Calculated properties

We ran DFT-r2SCAN on a carbon vacancy neighboring boron replacing carbon in 4H-silicon carbide (P63mc) (on the quasi-cubic site of C and the quasi-cubic site of C, net spin 0 μB at charge +1 and 1 μB at charge 0) and found that its mass-weighted atomic displacement between the relaxed +1 and 0 charge states is 1.69 amu^½ Å and its largest shift in atomic position between the relaxed +1 and 0 charge states is 0.15 Å.